Calculated properties

HSE06@PBE run on Ag2TaNbO6 (No. 146), +2% equibiaxial strain in (0001), other strain components zero finished: calculated energy band gap = 3.8 eV
MS2 run on PbSi3C2Ge2 (No. 35) (remark: doubtful: it includes the strain energy of another functional's geometry) finished: enthalpy of formation = 0.5 eV per atom
DFT-r2SCAN run on MgZn2Te3 (No. 186) finished: enthalpy of formation = -0.7 eV per atom
TPSS run on B1 strontia finished: average electron effective mass = 0.51 mₑ; vs experiment: electron mass = 0.77 m_e (polaron, Hall mobility)
WC run on TaSi3C4 (No. 156), +1.5% uniaxial deformation along [11-20] finished: calculated energy band gap = 0.0 eV
DFT-PBEsol run on GdLaAg4Sn4 (No. 99), biaxial ε∥ = -1%, (110) plane finished: V/N = 23 Å³ per atom
SevenNet-l3i5 (machine-learned potential) run on PbLa2ZrO6 (I-42m) finished: V/N = 17 Å³ per atom
PET-OMat-S (machine-learned potential) run on CuAu-I-type Ga2SbAs (remark: without LO-TO splitting) finished: ω_max(Γ) = 231 cm^-1
DFT-PBE run on TiSi (titanium monosilicide) (No. 65), -2.4% uniaxial deformation along [001] finished: lowest optical phonon frequency at Γ (imaginary shown as negative) = 129.8 cm^-1
DFT-PBEsol run on LuScTe2 (R-3m) finished: density of states within about 0.2 eV of the Fermi energy = 0.659 states/eV per atom, average electron speed at the Fermi level = 5.569 10⁵ m/s
PET-MAD-S 1.6 (machine-learned potential) run on LaB12Pb (No. 123) finished: V/N = 10 Å³ per atom
DFT-PBEsol run on TiNbN2 (P4/mmm), +1.6% uniaxial strain along [001], other dimensions held finished: nearest-neighbor distance averaged over all atoms = 2.153 Å, shortest Ti–X distance (X in the first shell) = 2.153 Å, distance from Ti to its farthest first-shell neighbor = 2.180 Å
DFT-r2SCAN run on In3Ga3Al2Sb8 (No. 156) (remark: doubtful: it includes the strain energy of another functional's geometry) finished: enthalpy of formation = -0.2 eV per atom
DFT-PBE run on PtNi2TeO6 (No. 146) finished: lowest optical phonon frequency at Γ (imaginary shown as negative) = 134.9 cm^-1
WC run on Ga2AlN3 (P3m1), +6.75% shear strain between [1-100] and [0001] finished: hole effective mass (harmonic mean over directions) = 0.453 mₑ
HSE06@PBE run on cubic gallium(III) nitride, biaxial ε∥ = -2.4%, (110) plane finished: calculated energy band gap = 3.2 eV; vs experiment: unstrained GaN (zincblende, F-43m): band gap = 3.3 eV (0 K)
rSCAN run on CuAu-ordered InGaSb2 (remark: doubtful: it includes the strain energy of another functional's geometry) finished: enthalpy of formation = -0.2 eV per atom
DFT-PBEsol run on Cu5FBr4 (I4/mmm) finished: V/N = 18 Å³ per atom
PBE+D3(BJ) run on TiMoS4 (No. 187), with the lattice vectors of ZrMoS4 (remark: doubtful) finished: density of states within about 0.2 eV of the Fermi energy = 0.247 states/eV per atom
PET-OMAD-S+D3(BJ) (machine-learned potential) run on vacancy-ordered double perovskite Cs2SnCl6 (Fm-3m), +2% biaxial strain in the (001) plane finished: lowest optical phonon frequency at Γ (imaginary shown as negative) = 48.27 cm^-1
DFT-PBEsol run on In2AlAsSb2 (No. 156) finished: elastic stiffness constant C33 = 93.47 GPa, elastic stiffness constant C44 = 21.18 GPa
DFT-PBEsol run on TiSnS4, 2D form, both in-plane lattice constants changed by +1% finished: ionisation energy = 6.7 eV
DFT-PBE run on Na4Br3Cl (No. 221), with the lattice vectors of Ag4Br3Cl (remark: doubtful; without LO-TO splitting) finished: ω_max(Γ) = 182 cm^-1
DFT-PBEsol run on LiNbO2 (P63/mmc), -2% biaxial strain in the (11-20) plane finished: strain perpendicular to the (11-20) plane = 0.786 %